Calculated properties

According to r2SCAN, a neutral Se monovacancy (next to 4 Mo) in Chevrel-phase NaMo6Se8 (30 atoms per supercell) (remark: doubtful: the average over energy may be far from the value at the Fermi level itself, and can even change the other way) has a density of states within about 0.4 eV of the Fermi level of 0.410 states/eV per atom.

At the r2SCAN level, neutral C at an interstitial site in MgPt2Ga [P63/mmc, #194] (32 atoms per supercell) shows a density of states within about 0.4 eV of the Fermi level of 0.302 states/eV per atom.